Simulation summary

With r²SCAN+rVV10, we obtain for Cmcm ZrTe5(010) on P63/mmc Ru(0001) a work of separation of 1.59 J/m^2, a smallest cross-interface atomic separation of 2.49 Å and a contact potential difference V_CPD of -0.541 eV.